We ran HSE06 on a threefold-coordinated Si atom (two Si neighbors, one Ge neighbor, one dangling bond) near the interface of nitrided SiO2 on Si0.75Ge0.25(110) strained to the in-plane lattice constant of Si (0.7 Å into the Si0.75Ge0.25 from interface 1) (remark: one site in one model; this method failed its lab check on Si and SiC) and found that its trap energy E_T − E_V for the 0/-1 transition, with respect to the Si0.75Ge0.25 valence band is 0.68 eV, its E_C − E_t (0/-1, Si0.75Ge0.25) is 0.21 eV, its (0/-1) charge transition level above the a-SiO2 VBM is 4.45 eV and its E_C − E_t (0/-1, a-SiO2) is 3.02 eV.